Computed values

Task: estimate the DFT-LDA result for Cd2MgSe3 (P3m1, no. 156) (remark: doubtful: it includes the strain energy of another functional's geometry).
Answer: ΔH_f -0.76 eV atom⁻¹

Task: estimate the SevenNet-0 (machine-learned potential) result for Au2AsPO8 (C2, no. 5).
Answer: ΔH_f -1.04 eV atom⁻¹

Task: estimate the r2SCAN+SOC result for In3CdSr2 (Cm, no. 8).
Answer: ΔH_f -0.58 eV atom⁻¹

Q: What does HSE give for MnGe4 (Im-3m)?
A: The ΔH_f is 0.31 eV atom⁻¹.